DFT results

WC predicts that Mn2WCo3Pt3Ni3 in P-1 has a DOS near EF (about ±0.4 eV) of 1.011 states/eV per atom, a spin polarization near EF of -5.32 % and a largest local spin magnetic moment μ_spin of 3.518 Bohr magnetons.
PBEsol+SOC predicts that V2TiReS8 in Pmm2 has a DOS near EF (about ±0.4 eV) of 0.310 states/eV per atom, a largest local spin magnetic moment μ_spin of 0.763 Bohr magnetons and a maximum on-site orbital magnetic moment (absolute value) of 0.002 Bohr magnetons.
SCAN predicts that TiNb2CoIr2Al6 in Cmmm has a DOS near EF (about ±0.4 eV) of 0.359 states/eV per atom.
HSE12s+SOC predicts that Sr4Au6GaSi in Fmm2 has a DOS near EF (about ±0.4 eV) of 0.386 states/eV per atom.
HSE06 hybrid DFT gives La2SnGe in Pm a DOS near EF (about ±0.4 eV) of 0.582 states/eV per atom, a maximum zone-centre vibrational frequency of the computational cell of 164.2 cm⁻¹ and a ΔE_mix vs. Cmcm LaSn and Cmcm LaGe of 20.46 meV per atom.
HSEsol gives FeCoB in Ima2 a DOS near EF (about ±0.4 eV) of 0.341 states/eV per atom, a spin polarization near EF of -36.44 %, a largest local spin magnetic moment μ_spin of 3.073 Bohr magnetons and a ΔE_mix vs. I4/mcm Fe2B and I4/mcm Co2B of -39.85 meV per atom.
DFT-LDA gives La2SbTe in C2/m a DOS near EF (about ±0.4 eV) of 0.524 states/eV per atom.
HISS gives Pd4ZnCuAl2 in Cmmm a DOS near EF (about ±0.4 eV) of 0.275 states/eV per atom, a G_VRH of 42.80 GPa, a VRH Young's modulus of 118.1 GPa, a maximum zone-centre vibrational frequency of the computational cell of 286.9 cm⁻¹, a ΔE_mix vs. I4/mmm Pd2CuAl and I4/mmm Pd2ZnAl of 7.342 meV per atom and a ν (Hill average) of 0.380.
DFT (PBEsol) gives ordered Sc3Ta0.5Nb0.5O in Fm-3m a DOS near EF (about ±0.4 eV) of 1.071 states/eV per atom, a G_VRH of 56.64 GPa, a VRH Young's modulus of 145.9 GPa, a maximum zone-centre vibrational frequency of the computational cell of 421.1 cm⁻¹, a ΔE_mix vs. Pm-3m Sc3NbO and Pm-3m Sc3TaO of -0.341 meV per atom and a ν (Hill average) of 0.288.
vdW-DF3-opt1 gives LaZrPb in P4/nmm a DOS near EF (about ±0.4 eV) of 1.250 states/eV per atom.
AM05 gives RbK3N4F2 in Cm a DOS near EF (about ±0.4 eV) of 0.399 states/eV per atom.
HSE06 hybrid DFT predicts that Pd8B3C in P422 has a DOS near EF (about ±0.4 eV) of 0.295 states/eV per atom.
HSE06+D3(BJ) gives ordered NbSi0.75Ge0.25Se in I-42m a DOS near EF (about ±0.4 eV) of 0.330 states/eV per atom.
rVV10 gives TaPtS3Se in Pm a DOS near EF (about ±0.4 eV) of 0.402 states/eV per atom and a maximum zone-centre vibrational frequency of the computational cell of 379.5 cm⁻¹.
DFT-LDA predicts that V2Ni5Pd in I4/mmm has a DOS near EF (about ±0.4 eV) of 1.204 states/eV per atom, a spin polarization near EF of 50.81 % and a largest local spin magnetic moment μ_spin of 0.899 Bohr magnetons.
HSE06 hybrid DFT gives Zr6Mn2FeRh3 in Cmmm a DOS near EF (about ±0.4 eV) of 0.343 states/eV per atom and a maximum zone-centre vibrational frequency of the computational cell of 276.9 cm⁻¹.
DFT-LDA gives BaCd3O4 in Cmmm a DOS near EF (about ±0.4 eV) of 0.137 states/eV per atom.
r2SCAN meta-GGA gives YIn2Sc3O6 in C2/m a DOS near EF (about ±0.4 eV) of 0.319 states/eV per atom, a maximum zone-centre vibrational frequency of the computational cell of 621.5 cm⁻¹ and a ΔE_mix vs. R-3m YScO2 and R-3m InScO2 of 22.32 meV per atom.
r2SCAN+rVV10 predicts that Sn2PbGeSe8 in P2/m has a DOS near EF (about ±0.4 eV) of 0.482 states/eV per atom.
GAM predicts that ZrMo2N3 in P-6m2 (on the lattice of ZrNb2N3) has a DOS near EF (about ±0.4 eV) of 0.612 states/eV per atom.
HSE06 hybrid DFT predicts that SrMgZn2Si2 in C2/m has a DOS near EF (about ±0.4 eV) of 0.126 states/eV per atom.
r2SCAN+rVV10 gives Pt3Al in R-3m a DOS near EF (about ±0.4 eV) of 0.568 states/eV per atom.
DFT-LDA gives Y2ZrTaAs2 in Immm a DOS near EF (about ±0.4 eV) of 0.718 states/eV per atom and a ΔE_mix vs. I4/mmm YZrAs and I4/mmm YTaAs of 15.05 meV per atom.
DFT (PBEsol) gives V2Pd8NiRu in C2/m a DOS near EF (about ±0.4 eV) of 1.075 states/eV per atom.